Relaxed structures from a DFT study of Cr on Ge's site at the Lomer edge dislocation in Ge (Fd-3m)

They can include metastable forms and reference structures, such as a clean host or a free molecule. Learned potentials proposed many of the starting structures, and made any amorphous part.

The defect in the dipole's cell (CrGe559, charge +2, net moment 3.7 μB), relaxed in r2SCAN:
560
Lattice="19.962 -20.1924 -2.0262 19.9653 20.1924 1.9898 0 0 16.0607" pbc="T T T"
Ge 30.614 -4.759 -0.142
Ge 27.779 -0.563 -0.061
Ge 33.449 -0.562 -0.061
Ge 20.062 -18.036 -0.019
Ge 22.162 -16.592 -0.025
Ge 18.181 -16.547 -0.02
Ge 20.503 -12.272 -0.024
Ge 24.509 -12.269 -0.026
Ge 16.601 -12.215 -0.021
Ge 12.664 -12.092 -0.015
Ge 10.646 -10.771 -0.01
Ge 14.671 -10.771 -0.018
Ge 18.572 -10.795 -0.022
Ge 22.508 -10.817 -0.026
Ge 26.573 -10.84 -0.028
Ge 8.645 -6.782 -0.006
Ge 12.64 -6.78 -0.013
Ge 16.519 -6.612 -0.019
Ge 20.395 -6.487 -0.024
Ge 24.431 -6.442 -0.028
Ge 28.572 -6.285 -0.033
Ge 32.653 -6.289 -0.03
Ge 10.642 -5.483 -0.009
Ge 6.778 -5.273 -0.006
Ge 14.509 -5.271 -0.013
Ge 18.357 -5.054 -0.02
Ge 22.336 -5.026 -0.026
Ge 26.396 -4.94 -0.044
Ge 34.827 -4.943 -0.048
Ge 9.397 -1.318 -0.011
Ge 11.888 -1.318 -0.007
Ge 5.648 -0.824 -0.003
Ge 15.637 -0.823 -0.015
Ge 1.622 -0.744 0.001
Ge 19.668 -0.744 -0.018
Ge 23.709 -0.685 -0.024
Ge 37.515 -0.684 -0.034
Ge 30.614 -3.245 1.922
Ge 19.685 -19.444 1.986
Ge 22.347 -15.158 1.984
Ge 18.371 -15.133 1.988
Ge 20.406 -13.698 1.984
Ge 24.432 -13.735 1.981
Ge 16.526 -13.586 1.986
Ge 10.643 -9.435 1.997
Ge 14.668 -9.431 1.99
Ge 18.571 -9.4 1.986
Ge 22.509 -9.365 1.981
Ge 26.575 -9.337 1.979
Ge 30.61 -9.319 1.974
Ge 8.627 -8.113 2.001
Ge 12.661 -8.111 1.995
Ge 16.598 -7.984 1.99
Ge 20.497 -7.916 1.984
Ge 24.506 -7.911 1.979
Ge 28.581 -7.813 1.969
Ge 10.642 -4.182 1.998
Ge 6.871 -3.911 2.002
Ge 14.415 -3.91 1.994
Ge 18.163 -3.637 1.985
Ge 22.152 -3.591 1.981
Ge 26.272 -3.487 1.971
Ge 34.952 -3.491 1.969
Ge 8.87 -2.606 1.996
Ge 12.415 -2.607 2.001
Ge 5.194 -2.221 2.003
Ge 16.092 -2.219 1.993
Ge 20.048 -2.151 1.99
Ge 24.074 -2.104 1.983
Ge 37.148 -2.105 1.969
Ge 28.24 -1.956 1.96
Ge 32.985 -1.958 1.957
Ge 8.281 1.971 2.001
Ge 13.006 1.97 1.997
Ge 4.119 2.111 2.004
Ge 17.172 2.11 1.994
Ge 21.193 2.154 1.99
Ge 25.144 2.221 1.988
Ge 36.081 2.224 1.977
Ge 28.841 2.589 1.964
Ge 32.386 2.588 1.967
Ge 10.642 3.246 1.998
Ge 6.311 3.498 2
Ge 14.977 3.496 1.998
Ge 19.092 3.598 1.997
Ge 23.079 3.641 1.996
Ge 26.841 3.897 1.983
Ge 34.386 3.899 1.971
Ge 30.614 4.166 1.973
Ge 8.625 7.836 1.998
Ge 12.668 7.835 1.997
Ge 16.746 7.92 1.997
Ge 20.753 7.916 1.994
Ge 24.655 7.974 1.988
Ge 28.593 8.098 1.982
Ge 10.646 9.348 1.994
Ge 14.682 9.35 1.996
Ge 18.747 9.37 1.996
Ge 22.684 9.394 1.991
Ge 26.586 9.418 1.987
Ge 24.734 13.577 1.989
Ge 16.829 13.746 1.996
Ge 20.86 13.7 1.995
Ge 22.897 15.134 1.99
Ge 18.922 15.163 1.991
Ge 20.057 -18.039 3.995
Ge 18.174 -16.553 3.991
Ge 22.158 -16.594 3.989
Ge 20.504 -12.271 3.992
Ge 24.51 -12.268 3.989
Ge 16.6 -12.215 3.995
Ge 12.662 -12.095 4.001
Ge 10.646 -10.772 4.005
Ge 14.67 -10.772 3.998
Ge 18.571 -10.795 3.994
Ge 22.509 -10.816 3.99
Ge 26.574 -10.839 3.988
Ge 8.644 -6.781 4.009
Ge 12.641 -6.78 4.002
Ge 16.521 -6.612 3.996
Ge 20.4 -6.486 3.99
Ge 24.434 -6.444 3.987
Ge 28.562 -6.297 3.979
Ge 32.661 -6.3 3.979
Ge 10.642 -5.483 4.006
Ge 6.776 -5.273 4.009
Ge 14.511 -5.271 4.003
Ge 18.361 -5.054 3.995
Ge 22.342 -5.026 3.99
Ge 26.404 -4.945 3.983
Ge 34.818 -4.948 3.98
Ge 30.611 -4.761 3.966
Ge 9.396 -1.318 4.004
Ge 11.888 -1.318 4.008
Ge 5.643 -0.825 4.012
Ge 15.641 -0.823 3.999
Ge 1.613 -0.746 4.014
Ge 19.676 -0.745 3.996
Ge 23.724 -0.691 3.99
Ge 37.498 -0.691 3.98
Ge 27.834 -0.555 3.979
Ge 33.393 -0.556 3.976
Ge 7.868 0.554 4.008
Ge 13.416 0.554 4.004
Ge 3.765 0.693 4.01
Ge 17.522 0.692 4.003
Ge 21.571 0.747 3.999
Ge 25.608 0.825 3.993
Ge 35.618 0.826 3.978
Ge 29.366 1.314 3.982
Ge 31.861 1.314 3.984
Ge 10.645 4.781 4.006
Ge 6.444 4.961 4.008
Ge 14.847 4.959 4.005
Ge 18.907 5.031 4.003
Ge 22.886 5.055 4.001
Ge 26.743 5.26 3.989
Ge 34.481 5.262 3.979
Ge 30.613 5.468 3.982
Ge 8.596 6.316 4.006
Ge 12.693 6.315 4.005
Ge 16.82 6.454 4.005
Ge 20.851 6.49 4.003
Ge 24.733 6.603 3.997
Ge 28.615 6.767 3.989
Ge 32.612 6.768 3.982
Ge 18.748 10.823 4.003
Ge 22.685 10.789 4
Ge 26.585 10.759 3.995
Ge 14.684 10.852 4.005
Ge 24.658 12.206 3.996
Ge 16.751 12.277 4
Ge 20.759 12.272 4.001
Ge 12.679 12.375 3.996
Ge 19.105 16.598 4
Ge 23.089 16.552 3.999
Ge 21.208 18.04 3.994
Ge 19.685 -19.445 6.001
Ge 22.346 -15.159 5.997
Ge 18.37 -15.134 5.999
Ge 20.405 -13.699 5.997
Ge 24.431 -13.736 5.995
Ge 16.525 -13.587 6.003
Ge 10.643 -9.435 6.012
Ge 14.668 -9.43 6.004
Ge 18.572 -9.399 6.001
Ge 22.51 -9.364 5.997
Ge 26.578 -9.334 5.996
Ge 30.61 -9.324 5.994
Ge 8.627 -8.113 6.016
Ge 12.662 -8.111 6.01
Ge 16.599 -7.983 6.005
Ge 20.499 -7.915 5.999
Ge 24.508 -7.91 5.997
Ge 28.588 -7.81 5.995
Ge 10.642 -4.182 6.013
Ge 6.87 -3.911 6.017
Ge 14.415 -3.91 6.009
Ge 18.165 -3.637 6
Ge 22.156 -3.593 5.998
Ge 26.275 -3.489 5.995
Ge 34.95 -3.492 5.993
Ge 30.614 -3.235 5.994
Ge 8.87 -2.606 6.011
Ge 12.415 -2.607 6.016
Ge 5.192 -2.221 6.018
Ge 16.093 -2.219 6.008
Ge 20.051 -2.151 6.006
Ge 24.077 -2.104 6.001
Ge 37.145 -2.106 5.987
Ge 28.244 -1.961 5.996
Ge 32.98 -1.962 5.992
Ge 8.28 1.971 6.016
Ge 13.007 1.97 6.011
Ge 4.115 2.11 6.018
Ge 17.173 2.11 6.008
Ge 21.198 2.152 6.004
Ge 25.156 2.217 6.001
Ge 36.069 2.219 5.988
Ge 28.84 2.598 5.992
Ge 32.386 2.598 5.995
Ge 10.642 3.245 6.013
Ge 6.309 3.497 6.014
Ge 14.978 3.495 6.013
Ge 19.095 3.596 6.011
Ge 23.085 3.636 6.009
Ge 26.84 3.903 6
Ge 34.386 3.904 5.988
Ge 30.613 4.174 5.994
Ge 8.625 7.836 6.013
Ge 12.668 7.835 6.012
Ge 16.746 7.92 6.013
Ge 20.752 7.918 6.009
Ge 24.656 7.973 6.004
Ge 28.594 8.096 5.998
Ge 10.646 9.349 6.01
Ge 14.682 9.35 6.012
Ge 18.746 9.371 6.01
Ge 22.685 9.393 6.007
Ge 26.587 9.417 6.002
Ge 24.731 13.578 6.004
Ge 16.825 13.744 6.01
Ge 20.856 13.701 6.009
Ge 22.893 15.134 6.005
Ge 18.915 15.163 6.006
Ge 20.061 -18.037 8.009
Ge 22.161 -16.592 8.004
Ge 18.18 -16.548 8.005
Ge 20.503 -12.272 8.006
Ge 24.509 -12.269 8.002
Ge 16.601 -12.215 8.011
Ge 12.663 -12.092 8.016
Ge 10.646 -10.772 8.021
Ge 14.671 -10.771 8.012
Ge 18.571 -10.795 8.008
Ge 22.508 -10.818 8.004
Ge 26.572 -10.841 8.002
Ge 8.644 -6.781 8.024
Ge 12.64 -6.78 8.017
Ge 16.521 -6.612 8.011
Ge 20.4 -6.486 8.006
Ge 24.434 -6.445 8.005
Ge 28.562 -6.298 8.01
Ge 32.661 -6.299 8.009
Ge 10.642 -5.483 8.021
Ge 6.776 -5.273 8.024
Ge 14.511 -5.271 8.017
Ge 18.361 -5.054 8.01
Ge 22.342 -5.026 8.008
Ge 26.404 -4.946 8.008
Ge 34.817 -4.947 8.005
Ge 30.611 -4.761 8.023
Ge 9.396 -1.318 8.019
Ge 11.888 -1.318 8.023
Ge 5.643 -0.825 8.027
Ge 15.641 -0.823 8.014
Ge 1.613 -0.746 8.029
Ge 19.676 -0.745 8.011
Ge 23.724 -0.691 8.008
Ge 37.498 -0.691 7.998
Ge 27.833 -0.556 8.012
Ge 33.393 -0.556 8.009
Ge 7.868 0.554 8.023
Ge 13.416 0.554 8.019
Ge 3.765 0.693 8.024
Ge 17.522 0.692 8.017
Ge 21.571 0.747 8.014
Ge 25.608 0.825 8.01
Ge 35.618 0.825 7.995
Ge 29.366 1.314 8.004
Ge 31.861 1.314 8.006
Ge 10.644 4.781 8.021
Ge 6.443 4.961 8.022
Ge 14.846 4.959 8.02
Ge 18.907 5.03 8.017
Ge 22.885 5.055 8.012
Ge 26.743 5.259 8.01
Ge 34.481 5.261 8
Ge 30.613 5.468 8.006
Ge 8.597 6.317 8.021
Ge 12.692 6.316 8.02
Ge 16.821 6.452 8.019
Ge 20.85 6.49 8.015
Ge 24.733 6.602 8.013
Ge 28.614 6.766 8.007
Ge 32.611 6.768 8
Ge 18.747 10.823 8.018
Ge 22.683 10.79 8.014
Ge 26.585 10.759 8.01
Ge 14.68 10.856 8.019
Ge 24.656 12.206 8.01
Ge 16.749 12.279 8.018
Ge 20.756 12.273 8.015
Ge 12.669 12.381 8.02
Ge 19.101 16.596 8.017
Ge 23.086 16.552 8.015
Ge 21.204 18.039 8.01
Ge 19.695 -19.442 10.015
Ge 22.347 -15.159 10.013
Ge 18.371 -15.134 10.016
Ge 20.405 -13.699 10.013
Ge 24.432 -13.736 10.011
Ge 16.525 -13.587 10.018
Ge 10.643 -9.435 10.027
Ge 14.668 -9.43 10.019
Ge 18.571 -9.4 10.015
Ge 22.508 -9.365 10.011
Ge 26.574 -9.339 10.01
Ge 30.609 -9.32 10.014
Ge 8.626 -8.113 10.031
Ge 12.661 -8.111 10.025
Ge 16.598 -7.983 10.02
Ge 20.497 -7.916 10.014
Ge 24.505 -7.912 10.014
Ge 28.578 -7.815 10.019
Ge 10.642 -4.182 10.028
Ge 6.87 -3.911 10.032
Ge 14.414 -3.91 10.023
Ge 18.163 -3.637 10.015
Ge 22.152 -3.591 10.014
Ge 26.272 -3.488 10.019
Ge 34.952 -3.49 10.017
Ge 8.87 -2.606 10.026
Ge 12.414 -2.607 10.031
Ge 5.194 -2.22 10.033
Ge 16.091 -2.218 10.023
Ge 20.048 -2.151 10.021
Ge 24.074 -2.104 10.019
Ge 37.148 -2.106 10.006
Ge 28.239 -1.956 10.031
Ge 32.985 -1.958 10.028
Ge 8.281 1.971 10.03
Ge 13.006 1.97 10.026
Ge 4.117 2.111 10.033
Ge 17.171 2.11 10.023
Ge 21.193 2.153 10.019
Ge 25.143 2.222 10.012
Ge 36.08 2.223 10
Ge 28.841 2.589 10.021
Ge 32.385 2.588 10.024
Ge 10.642 3.245 10.028
Ge 6.31 3.498 10.029
Ge 14.976 3.496 10.027
Ge 19.093 3.596 10.026
Ge 23.078 3.641 10.02
Ge 26.84 3.897 10.018
Ge 34.385 3.898 10.005
Ge 30.613 4.166 10.016
Ge 8.624 7.836 10.029
Ge 12.667 7.835 10.028
Ge 16.745 7.92 10.025
Ge 20.752 7.916 10.023
Ge 24.655 7.974 10.019
Ge 28.592 8.098 10.014
Ge 10.646 9.349 10.031
Ge 14.68 9.35 10.026
Ge 18.746 9.37 10.025
Ge 22.683 9.394 10.021
Ge 26.585 9.418 10.017
Ge 24.731 13.578 10.018
Ge 16.825 13.744 10.027
Ge 20.855 13.701 10.024
Ge 22.893 15.134 10.02
Ge 18.915 15.163 10.024
Ge 30.615 -3.244 10.067
Ge 20.062 -18.036 12.026
Ge 22.162 -16.592 12.02
Ge 18.178 -16.55 12.022
Ge 20.503 -12.272 12.022
Ge 24.509 -12.269 12.019
Ge 16.601 -12.215 12.026
Ge 12.664 -12.092 12.031
Ge 10.646 -10.772 12.035
Ge 14.672 -10.771 12.028
Ge 18.572 -10.795 12.024
Ge 22.508 -10.818 12.02
Ge 26.572 -10.841 12.019
Ge 8.644 -6.781 12.039
Ge 12.64 -6.78 12.031
Ge 16.519 -6.612 12.026
Ge 20.395 -6.488 12.019
Ge 24.431 -6.443 12.019
Ge 28.57 -6.288 12.019
Ge 32.651 -6.288 12.02
Ge 10.642 -5.483 12.036
Ge 6.777 -5.272 12.039
Ge 14.509 -5.271 12.032
Ge 18.357 -5.054 12.025
Ge 22.335 -5.027 12.024
Ge 26.395 -4.941 12.036
Ge 34.825 -4.943 12.033
Ge 9.397 -1.318 12.034
Ge 11.887 -1.318 12.038
Ge 5.647 -0.824 12.041
Ge 15.637 -0.823 12.029
Ge 1.621 -0.744 12.043
Ge 19.667 -0.744 12.025
Ge 23.708 -0.685 12.022
Ge 37.514 -0.685 12.012
Ge 27.776 -0.561 12.049
Ge 33.446 -0.564 12.05
Ge 7.87 0.555 12.038
Ge 13.414 0.555 12.034
Ge 3.771 0.694 12.039
Ge 17.517 0.693 12.032
Ge 21.562 0.748 12.027
Ge 25.589 0.836 12.017
Ge 35.637 0.835 12.004
Ge 29.358 1.281 12.024
Ge 31.868 1.28 12.026
Ge 10.645 4.781 12.036
Ge 6.444 4.96 12.037
Ge 14.846 4.958 12.035
Ge 18.907 5.03 12.032
Ge 22.885 5.054 12.029
Ge 26.741 5.259 12.023
Ge 34.482 5.26 12.013
Ge 30.613 5.472 12.019
Ge 8.596 6.316 12.037
Ge 12.693 6.315 12.036
Ge 16.819 6.453 12.034
Ge 20.85 6.489 12.032
Ge 24.732 6.602 12.028
Ge 28.613 6.767 12.022
Ge 32.613 6.769 12.014
Ge 18.748 10.823 12.033
Ge 22.684 10.789 12.029
Ge 26.584 10.759 12.025
Ge 14.683 10.852 12.035
Ge 24.656 12.206 12.025
Ge 16.75 12.278 12.035
Ge 20.758 12.272 12.03
Ge 12.677 12.377 12.045
Ge 19.105 16.598 12.034
Ge 23.089 16.552 12.03
Ge 21.208 18.04 12.025
Ge 30.61 -4.759 12.13
Ge 19.695 -19.442 14.033
Ge 22.347 -15.159 14.029
Ge 18.371 -15.134 14.031
Ge 20.405 -13.699 14.029
Ge 24.433 -13.736 14.027
Ge 16.526 -13.587 14.032
Ge 10.643 -9.434 14.042
Ge 14.668 -9.43 14.035
Ge 18.571 -9.399 14.031
Ge 22.508 -9.364 14.027
Ge 26.576 -9.336 14.026
Ge 30.61 -9.317 14.025
Ge 8.627 -8.112 14.046
Ge 12.662 -8.111 14.04
Ge 16.598 -7.983 14.035
Ge 20.497 -7.915 14.03
Ge 24.506 -7.911 14.027
Ge 28.578 -7.811 14.024
Ge 10.642 -4.182 14.043
Ge 6.875 -3.912 14.048
Ge 14.41 -3.911 14.039
Ge 18.148 -3.638 14.03
Ge 22.115 -3.592 14.027
Ge 26.194 -3.452 14.025
Ge 35.03 -3.454 14.024
Cr 30.613 -3.034 14.024
Ge 8.872 -2.606 14.042
Ge 12.412 -2.606 14.046
Ge 5.203 -2.22 14.049
Ge 16.083 -2.218 14.039
Ge 20.026 -2.15 14.036
Ge 24.02 -2.107 14.031
Ge 37.202 -2.108 14.018
Ge 28.178 -2.008 14.024
Ge 33.047 -2.01 14.026
Ge 8.281 1.971 14.046
Ge 13.006 1.971 14.041
Ge 4.119 2.111 14.049
Ge 17.171 2.11 14.039
Ge 21.194 2.153 14.034
Ge 25.145 2.219 14.031
Ge 36.079 2.222 14.018
Ge 28.844 2.59 14.023
Ge 32.382 2.589 14.026
Ge 10.642 3.245 14.044
Ge 6.311 3.498 14.044
Ge 14.977 3.496 14.043
Ge 19.092 3.597 14.041
Ge 23.08 3.639 14.039
Ge 26.842 3.896 14.031
Ge 34.384 3.897 14.019
Ge 30.614 4.17 14.025
Ge 8.625 7.836 14.044
Ge 12.668 7.834 14.043
Ge 16.746 7.92 14.041
Ge 20.753 7.916 14.039
Ge 24.654 7.974 14.034
Ge 28.592 8.098 14.028
Ge 10.646 9.348 14.047
Ge 14.681 9.35 14.043
Ge 18.746 9.37 14.041
Ge 22.683 9.394 14.037
Ge 26.585 9.419 14.033
Ge 24.733 13.577 14.034
Ge 16.828 13.747 14.042
Ge 20.86 13.701 14.039
Ge 22.897 15.135 14.036
Ge 18.922 15.163 14.04
Ge 13.415 0.555 16.05
Ge 17.518 0.693 16.048
Ge 21.562 0.749 16.046
Ge 25.59 0.834 16.046
Ge 35.637 0.837 16.032
Ge 29.359 1.281 16.023
Ge 31.869 1.281 16.025
Ge 18.907 5.031 16.047
Ge 22.885 5.054 16.044
Ge 26.742 5.259 16.036
Ge 34.482 5.261 16.025
Ge 30.613 5.472 16.03
Ge 20.85 6.489 16.048
Ge 24.732 6.602 16.042
Ge 28.613 6.767 16.036
Ge 32.613 6.769 16.028
Ge 18.748 10.823 16.049
Ge 22.684 10.79 16.044
Ge 26.585 10.76 16.04
Ge 14.682 10.854 16.05
Ge 24.657 12.206 16.041
Ge 16.751 12.278 16.049
Ge 20.758 12.273 16.046
Ge 19.143 16.597 16.048
Ge 23.103 16.552 16.045
Ge 21.23 18.041 16.041
Ge 7.871 0.555 16.054
Ge 3.771 0.694 16.056
Ge 10.645 4.781 16.051
Ge 6.444 4.96 16.053
Ge 14.847 4.958 16.05
Ge 8.596 6.316 16.052
Ge 12.693 6.315 16.051
Ge 16.82 6.453 16.05
Ge 12.679 12.38 16.051
